With r2SCAN molecular dynamics, we obtain for one impact of a neutral 25 eV Ar atom on clean (0001) face of α-Al2O3 (incident along the normal, aimed at a point 0.1 Å from the highest Al atom, on a line that passes 0.10 Å from Al at the top and 1.61 Å from O 0.1 Å below the top, slab at 0 K, at the moment of the greatest force on the projectile) (remark: one trajectory, not a mean) a F_net on the projectile of 51.0 eV/Å, a projectile–nearest Al distance of 1.47 Å, a depth of the impinging particle referenced to the topmost atom of the host (positive downwards) of -1.29 Å and a projectile's kinetic energy of 5.39 eV.
Calculations on the removal of one surface atom as CI4(g) on 4H-SiC(000-1)–H (one H per topmost C) after I substitution at 9.2 sites per nm² (0.98 nm² cell) with r2SCAN+rVV10 (remark: not checked against measurements; an upper bound; on the hexagonally stacked one of this polytype's two terraces; this coverage is unstable against its neighbours, or a lower structure was missed) yield a removal energy at the easiest site found, with any ligands taken from the surface of 0.37 eV.
With HSE06 on r2SCAN geometries, we obtain for an In atom (bonded to 5 O at 2.04 to 2.25 Å) in amorphous ternary oxide containing indium and gallium in a mole ratio of 1 to 2 (defect-free, quenched sample 6) (remark: such values missed their lab check, which had only other elements; a learned potential made the glass) a ¹¹⁵In nuclear quadrupole coupling constant (C_Q) of -243 MHz.
Calculations on a Si vacancy defect (VSi) in zircon (ZrSiO4) (charge 0, spin 1, about C1 symmetry, nucleus: Zr with 8 O at 1.97 to 2.37 Å, 4.27 Å from the atom with the most spin) with DD-PBE0 on HSE06 geometries (remark: a lower, rearranged state exists; the state is in doubt) yield a ⁹¹Zr nuclear quadrupole coupling constant (NQCC) of -44.7 MHz and a net unpaired spin inside the atomic Voronoi polyhedron of 0.002 electrons.
With r2SCAN+rVV10, we obtain for the reaction Ge-O-H* + AlMe3 → Ge-O-AlMe2* + CH4 (next cycle's ligand exchange; following O-H* + GeCl4 → O-GeCl3* + HCl and then O-GeCl3* + H2O → O-GeCl2(OH)* + HCl and then O-GeCl2(OH)* + H2O → O-GeCl(OH)2* + HCl and then O-GeCl(OH)2* + H2O → O-Ge(OH)3* + HCl; the grafted Ge is bonded to one O of the surface) on low-cristobalite SiO2(101) carrying 4.9 single (Q³) SiOH groups per 100 Å² (1.63 nm² cell) a TS bond length of the new H-C bond of 1.56 Å, a TS bond length of the new Al-O bond of 1.92 Å, a saddle-point distance R(O···H) of the bond broken in the reaction of 1.14 Å, a saddle-point distance R(Al···C) of the bond broken in the reaction of 2.08 Å and a lower bound on the imaginary barrier frequency ω‡ of 881 cm^-1.
With DFT-PBEsol, we obtain for the 8-formula-unit BaTiO3 perovskite supercell with 1 In substituted for Ti and 1 F for O (lowest arrangement found, stress-free, space group P1) (remark: not checked against measurements) a lowest zone-center optical phonon frequency of the 40-atom cell without LO-TO splitting of 92 cm^-1 and a Gamma-point frequency of the top optical branch (40-atom cell, nonanalytic term omitted) of 783 cm^-1.
Calculations on gaseous GeH3(iPr) (name: isopropylgermane) with binary-encounter-Bethe (BEB) theory on G0W0 levels//ωB97X-D3(BJ) (remark: not checked against measurements) yield an electron energy E_max at peak ionization cross section of 67 eV.
With r2SCAN + Landauer transport, we obtain for Ni in fcc Rh (at the Σ7 (321)[-111] STGB) (substituting for Rh, 3.7 solute atoms per nm²) (remark: this method missed its lab check on pure metals' clean boundaries; what a magnetic solute adds depends strongly on the functional; the functionals differ on the solute's moment; may not be converged) a spin-up specific resistance of 0.883 fΩ m² and a RA of the spin-down channel alone of 0.962 fΩ m².